Computed values

Compound	Symmetry	System	Theory	Lattice constant a [angstrom]	Cell length c [angstrom]	Average distance from the dopant site to its 4 nearest neighbors [angstrom]	Relative variation of the volume per atom [%]
Ni2TlS2	I4/mmm	tin substitutional on nickel (Sn_Ni), 1-in-10 replacement	DFT-PBEsol	3.713	13.04	2.600	3.805